First-principles data

* V3Cr3Ge2 (space group R32, No. 155), +0.8% (0001) biaxial strain: OFR2 computed VBM–CBM gap 0.00 eV
* CsHgTlCl6 (space group P312, No. 149): HSE06 computed VBM–CBM gap 3.39 eV
* SnBiSe3 (space group R-3, No. 148): GW (G0W0@HSE06) computed VBM–CBM gap 0.82 eV
* ordered Sr0.5Ca0.5F2 (space group P4/mmm, No. 123), -2% (001) biaxial strain: HSE06 computed VBM–CBM gap 9.09 eV
* Fe2Te (space group Cmcm, No. 63): HSE06 computed VBM–CBM gap 0.00 eV
* KSeO2F (space group P2_1/m, No. 11): SOGGA11 computed VBM–CBM gap 3.55 eV
* Ta6WPd (space group I4/mmm, No. 139): HSE06 computed VBM–CBM gap 0.00 eV
* ordered Cd0.75Zn0.25Te (space group P-43m, No. 215): LDA computed VBM–CBM gap 0.60 eV
* ordered Sn0.375Si0.625C (space group P3m1, No. 156), P = 0.5 GPa: rev-vdW-DF2 computed VBM–CBM gap 0.00 eV
* Cd5Ir6Al (space group Immm): vdW-DF-cx computed VBM–CBM gap 0.00 eV
* Na6Si2O7 (space group P2/c, No. 13), (001) biaxial strain, ε_∥ = +2%, ε_⊥ = 0: LDA computed VBM–CBM gap 3.10 eV
* SrSc2TiO6 (space group P4/mmm, No. 123): GW (G0W0@PBEsol) computed VBM–CBM gap 0.86 eV